Within DFT (PBEsol), ordered Mg0.4Cd0.4Hg0.2Se (R3m, No. 160) is found to have a volume of 27.6 Å³/atom.
Within bond-order (force field), Cd3SeTe2 (P3m1, No. 156) (ε_[0001] = -3.6%, uniaxial) is found to have a volume of 31.2 Å³/atom.
Ta3Nb2VN6 (P3, No. 143) ((0001) in-plane biaxial strain of +2.4%) was studied in MACE-MPA-0 (machine-learned potential), where its volume equals 11.3 Å³/atom.
FeNiB2 (Amm2, No. 38) (ε_[010] = +1%, uniaxial) was studied in MACE-MPA-0 (machine-learned potential), where its volume equals 7.9 Å³/atom.